DFT results

We ran LDA on ordered Rb0.6K0.4I in Immm (remark: doubtful: it includes the strain energy of another functional's geometry) and found that its formation energy is -1.7 eV/atom.
When AgInSn2 in P4/mmm is calculated with WC, the formation energy is 0.0 eV/atom.